According to r²SCAN+rVV10, CsUSe₃ (Pm3̄m) has a mean Bader charge (Cs) of 0.81 e, a mean Bader charge (U) of 2.00 e and a mean Bader charge (Se) of -0.93 e. According to DFT-r2SCAN, BaGa₂Sn₆ (P4/mmm) has a field gradient Vzz (Ba) of 0.39 ×10²¹ V/m², a field gradient's asymmetry (Ba) of 0.00, a quadrupole coupling size (Ba) of 2.20 MHz, a highest NQR line (Ba) of 1.10 MHz, a field gradient Vzz (Ga) of -1.14 ×10²¹ V/m² and a field gradient's asymmetry (Ga) of 0.00. At the DFT-r2SCAN level, MgReF₆ (R3̄) shows an energy of formation of -2.91 eV per atom. According to DFT-r2SCAN, NaCdVO₄ (Cmcm) has a gap slope with pressure of 18.5 meV/GPa, a computed gap slope with log volume of -1.06 eV, a computed least direct gap slope with log volume of -1.45 eV and a hydrostatic bulk modulus of 57.1 GPa. According to r²SCAN shifted to the HSE06 gap, tricalcium dinitride (R3̄c) has a refractive index at 589 nm (across c) of 2.54 and a refractive index at 589 nm (along c) of 3.02. At the r²SCAN+rVV10 level, La₄Te₇ (P4̄2m) shows a resistivity times mean free path along worst axis of 591 ×10⁻¹⁶ Ω m². At the DFT-r2SCAN level, GaTi4N3 (P63/mmc) shows a bulk modulus of 217 GPa. At the DFT-r2SCAN level, FeRuPtGa (F4̄3m) shows an interband ε2 (3 eV) of 19 and an interband ε2 (5 eV) of 8.3. According to DFT-r2SCAN, LaPt (Cmcm) (remark: metallic, and in good metals electrons carry most of the heat) has an electronic thermal conductivity by Wiedemann Franz at 300 K of 40 W/(m K), a bulk over shear modulus of 4.18, a longitudinal sound speed of 3.28 km/s, a transverse sound speed of 1.40 km/s, a mean sound speed of 1.58 km/s, a Debye temperature of 160 K and a minimum lattice thermal conductivity of 0.39 W/(m K). At the DFT-r2SCAN level, Ra₂Fe₂OSe₂F₂ (I4/mmm) shows a mean Bader basin volume (Ra) of 27.3 Å³, a mean Bader basin volume (Fe) of 11.4 Å³, a mean Bader basin volume (O) of 13.6 Å³, a mean Bader basin volume (Se) of 30.3 Å³ and a mean Bader basin volume (F) of 15.0 Å³. According to r²SCAN+rVV10, Tl2MgBrCl3 (Immm) has an electron density of states mass of 1.7 m_e, an effective density of conduction states at 300 K of 5.4e+19 per cm³, a distance to the next conduction band of 0.68 eV, a hole mass of 0.71 m_e, a hole density of states mass of 0.90 m_e and an effective density of valence states at 300 K of 2.1e+19 per cm³. At the DFT-r2SCAN level, Nb₄ZnInC₂ (P6̄m2) shows a states at the Fermi level of 0.40 per eV per atom. According to DFT-r2SCAN, VS (P-6m2) has a reflectance (450 nm) of 57 %, a reflectance (550 nm) of 49 %, a reflectance (633 nm) of 51 % and a reflectance (650 nm) of 51 %. At the DFT-r2SCAN level, Y₆ON₅ (C2/m) shows an absorption of a small sphere in water (400 to 700 nm) of 4.0 μm²/μm³ and an absorption of a small sphere in water (700 to 1350 nm) of 29 μm²/μm³. At the DFT-r2SCAN level, MnNiSn (F4̄3m) shows a log moment slope with log volume of 0.43 and a hydrostatic bulk modulus of 102 GPa. According to r²SCAN+rVV10, Tl₂HfBr₂Cl₄ (C2/m) has a quadrupole coupling size (Cl) of 7.47 MHz and a highest NQR line (Cl) of 3.76 MHz. According to DFT-r2SCAN, YCo2SiP (I4mm) has an elastic constant (C11) of 292 GPa, an elastic constant (C12) of 64.8 GPa, an elastic constant (C13) of 104 GPa, an elastic constant (C33) of 258 GPa, an elastic constant (C44) of 119 GPa and an elastic constant (C66) of 97.4 GPa. At the DFT-r2SCAN level, Mg₃Ni₂Ge₃ (Cmcm) shows a width of hyperbolic range of 0.00 eV and a mean interband ε2 from 800 to 2500 nm of 36. According to DFT-r2SCAN, Hf₄RhAl (I422) (remark: metallic, and in good metals electrons carry most of the heat) has a bulk over shear modulus of 3.29, a longitudinal sound speed of 3.97 km/s, a transverse sound speed of 1.85 km/s, a mean sound speed of 2.08 km/s, a Debye temperature of 230 K and a minimum lattice thermal conductivity of 0.59 W/(m K). According to r²SCAN+rVV10, NaZnPSe₄ (I4̄) has a nearest neighbours (P–Se) of 2.22 Å, a nearest neighbours (Zn–Se) of 2.44 Å and a nearest neighbours (Na–Se) of 2.82 Å. According to DFT-r2SCAN, Sr2Au3GaGe4 (P-4m2) has a mean Bader basin volume (Sr) of 18.8 Å³, a mean Bader basin volume (Au) of 25.9 Å³, a mean Bader basin volume (Ga) of 18.6 Å³ and a mean Bader basin volume (Ge) of 20.1 Å³. At the r²SCAN+rVV10 level, CsNiPu2Se4 (Cmcm) shows a resistivity times mean free path along worst axis of 282 ×10⁻¹⁶ Ω m² and a spin polarisation of current of 100 %. At the r²SCAN+rVV10 level, Ra4PbS5 (I4) shows a volume of 34.0 Å³ per atom. At the r²SCAN+rVV10 level, C₁₁H₉Cl₂N₃O₅ (P1̄) shows a volume of 10.6 Å³ per atom. At the DFT-r2SCAN level, Ni₂SbTe₃ (C2/m) shows an elastic constant (C44) of 11.0 GPa, an elastic constant (C55) of 10.6 GPa, an elastic constant (C66) of 33.2 GPa, an elastic constant (C15) of 4.9 GPa, an elastic constant (C25) of -4.6 GPa and an elastic constant (C35) of 0.3 GPa. At the DFT-r2SCAN level, HfCu5Al7 (Imm2) shows a permittivity at 633 nm (ε1) of 1.9 and a permittivity at 633 nm (ε2) of 30. According to DFT-r2SCAN, Sr₂CuZrS₅ (Cmc2₁) has an elastic constant (C44) of 18.6 GPa, an elastic constant (C55) of 37.2 GPa and an elastic constant (C66) of 30.7 GPa. According to DFT-r2SCAN, Ni5ZnGa4 (P4/mmm) has a bulk modulus of 175 GPa. According to r²SCAN+U, PbMn₂SnO₈ (Cmmm) has a distance to the next valence band of its spin of 0.24 eV. At the DFT-r2SCAN level, ErPd2Sn (Fm-3m) shows a colour CIELAB (L*) of 79, a colour CIELAB (a*) of -8, a colour CIELAB (b*) of 28 and a colour CIELAB (C*) of 29. At the DFT-r2SCAN level, Sc₃NiAl₅ (P6̄2m) shows a plasma frequency of 3.22 eV, a rms Fermi velocity of 4.77 ×10⁵ m/s, a resistivity times mean free path of 23.3 ×10⁻¹⁶ Ω m², a lowest plasma frequency of 2.93 eV, a highest plasma frequency of 3.36 eV and a resistivity times mean free path along best axis of 22.2 ×10⁻¹⁶ Ω m². According to DFT-r2SCAN, VRu₂Ir (Ama2) has a states at the Fermi level of 0.93 per eV per atom.